Simulation summary

| Formula | Case | Functional | Remark | Result |
|---|---|---|---|---|
| otherwise hydrogen-terminated Si(110) surface | band of the wag of SiH2 bonded to Cl and Ge (one mode per cell) at the reacting site before the step SiH2Cl* → SiH* + HCl(g) (at two bonded surface atoms (Ge-SiH2Cl and Ge-H)), slab model with a cell area of 1.3 nm² | DFT-PBEsol | not checked against measurements; rough, from few k-points | IIR per cell (in-plane, x + y) 41 km/mol |
| α-cristobalite SiO2(101) slab bearing 4.9 single silanols (≡Si-OH) per square nanometer of surface | band of the O-H stretch of hydrogen-bonded OH bonded to Si (the higher in wavenumber of 2 such; one mode per cell) at the reacting site after the step O-H* + HfCp(NMe2)3 → O-Hf(C5H5)(NMe2)2* + HNMe2, slab model with a cell area of 1.6 nm² | DFT-PBEsol | not checked against measurements; the product may have lower forms; rough, from few k-points | IIR per cell (in-plane, x + y) 1200 km/mol |
| β-Si3N4(0001) with NH2 and NH coverages of 6.0 and 6.0 nm⁻² | band of the symmetric N-H stretch of NH2 bonded to Hf and Si (one mode per cell) at the reacting site after the step N-H* + Hf(NEtMe)4 → N-Hf(NEtMe)3* + HNEtMe, slab model with a cell area of 1.5 nm² | DFT-PBEsol | not checked against measurements; the product may have lower forms | IIR per cell (E ⊥ surface) 0.0 km/mol |